Computed values

CsRbNiC2 [P-6m2], at the lattice parameters of CsRbPtC2 by HSE => calculated band gap 1.87 eV
ScGaSi2 [P-3m1] by r²SCAN => mean density of states in a window of roughly ±0.2 eV centred on E_F 0.279 states/eV per atom
Li2PtH6 [Fm-3m], +1% axial strain in the [110] direction by MACE-MPA-0+D3(BJ) (machine-learned potential) => energy relative to the unstrained structure 0.157 meV atom⁻¹, axial stress under uniaxial loading (tensile positive) 0.616 GPa
NbRh2Co [Ama2] by GGA-PBEsol => enthalpy of formation -0.40 eV/atom
Ti2SiCrC4 [P3m1] by TPSS (remark: doubtful: the run may have ended in a false, metastable or unconverged electronic or spin state) => mean density of states in a window of roughly ±0.2 eV centred on E_F 0.581 states/eV per atom, highest spin moment of any atom 0.001 μ_B
FePt4Zn [P4/mmm] by PBEsol+DMFT => highest long-lived on-site d-electron moment in the paramagnetic (PM) phase 2.613 μ_B, maximum equal-time d-shell moment 2.829 μ_B
Sc2S2Se [R3m] by HSE06+D3(BJ) => calculated band gap 1.98 eV
ZrZnPbAl [Pmmm] by HSE => enthalpy of formation -0.17 eV/atom